First-principles data

orthorhombic MnCoSe3 in Pmn21 by r2SCAN+rVV10 (remark: the magnetic order is undecided) => magnetic moment 0.2 μ_B/atom
triclinic AlHfO5B in P-1 by r²SCAN => computed smallest direct gap 4.79 eV
monoclinic PtAg4Se3 in P21/c by r2SCAN+rVV10 => magnetic moment 0.0 μ_B/atom
monoclinic V5NbMg10O16 in Cm by r2SCAN+U => magnetic moment 0.0 μ_B/atom
Li2BaSiO4 in P63cm by r²SCAN => calculated density 4.03 g/cc, decomposition energy ΔE_d (compound minus competing phases) -5 meV per atom, cohesive energy 5.52 eV/atom
cubic W7Ti in Im-3m by r²SCAN => calculated density 17.51 g/cc, decomposition energy ΔE_d (compound minus competing phases) 7 meV per atom, cohesive energy 7.62 eV/atom, N(E_F) 0.31 per eV per atom
monoclinic RuCu2O6 in P2/m by r²SCAN => ΔH_f -0.5 eV/atom
Mn2AsTe in P-6m2, (0001) surface by r²SCAN => γ_surf 0.4 J/m^2
(121)-oriented tetragonal ordered AgIn0.5Ga0.5Se2 surface in I-4 by r2SCAN+rVV10 => γ_surf 0.6 J/m^2
tetragonal ZnFe2Mn in P4/mmm by r²SCAN => ΔH_f 0.0 eV/atom
monoclinic VGa4O8 in C2/m by HSE06 => computed smallest direct gap 3.19 eV, calculated density 5.32 g/cc, decomposition energy ΔE_d (compound minus competing phases) -6 meV per atom
monoclinic FeO(OH)·H2O in P21/c by the RPA on the spins' coupling (on r2SCAN+U's orbitals) => energy of antiparallel relative to parallel spins in the random phase approximation -158 meV per magnetic atom